Calculated properties

- ordered SrNiSi0.5Ge0.5 [Pmm2], As substituting for Ge (As_Ge), 1 in 4: PBEsol unit-cell parameter a 4.004 Å, b lattice parameter 4.601 Å, lattice parameter c 6.907 Å, average distance from the impurity site to the 3 nearest atoms 2.355 Å, volume change per atom -0.449 %
- HfNiO3 [R-3], neutral Ni monovacancy (V_Ni), 40-atom cell, from the pure elements: r2SCAN (remark: doubtful: it includes the strain energy of another functional's geometry) E_form 4.23 eV
- PbPd6Zn [P4/mmm], Al substituting for Pb (Al_Pb), 1 in 4: r2SCAN substitutional energy -1.29 eV
- Mg3PbSe2Te2 [R3m], Ag substituting for Mg (Ag_Mg) (site 1 of 3), 1 in 12: rSCAN (remark: doubtful) total magnetization of the cell 0.916 μ_B
- ordered Zn0.25Cd0.75Se [I-42m]: PBE+D3(BJ) crystal density 6.363 g/cm³, nearest-neighbor distance averaged over all atoms 2.621 Å, unit-cell parameter a 6.397 Å, lattice parameter c 9.164 Å, mean interatomic distance between zinc and its 4 nearest neighbouring atoms 2.560 Å, mean interatomic distance between cadmium and its 4 nearest neighbouring atoms 2.721 Å
- InLiO [P4/mmm], neutral In-on-Li antisite defect (In_Li), under -1.5% of biaxial strain in the (001) plane (on the ordered crystal's own axes), 24-atom cell, from the pure elements: PBEsol E_form 1.51 eV
- α-Ga2O3 [R-3c], (0001) surface, 6.7 Å film: HSE06@PBE EA 3.67 eV [experiment: Ga2O3 (C2/m): electron affinity 4 eV]
- TaMo3N4 [P-6m2]: PBE density of states within about 0.4 eV of the Fermi energy 0.332 states/eV per atom
- Co2Si2TaTi (100) surface [Pmn2_1], 7.3 Å film: MACE-MPA-0 (machine-learned potential) γ_surf 2.82 J/m^2
- MnNiTe2 [P-3m1]: MACE-MPA-0 (machine-learned potential) E_f -0.16 eV/atom
- In3Sn2 (110) surface [C2/m], 9.2 Å film: PBE density of states within about 0.2 eV of the Fermi energy 0.411 states/eV per atom
- Cd2Y (11-20) surface [P6/mmm], 7.4 Å film: PBE electron work function 3.90 eV
- thorium oxyselenide (ThOSe) [P4/nmm]: SevenNet-l3i5 (machine-learned potential) E_f -2.92 eV/atom
- ordered Si2.5Ge0.5N4 [I-4]: r2SCAN excess enthalpy over a mechanical mixture of I-43d Ge3N4 and I-43d Si3N4 4.120 meV/atom
- BiS3Sb, two-dimensional crystal: RPBE ionization energy 5.79 eV
- AlGa2O6Sc [R3], In substituting for Ga (In_Ga) (site 2 of 2), 1 in 8: vdW-DF-cx (remark: doubtful: it includes the strain energy of another functional's geometry) substitutional energy 1.29 eV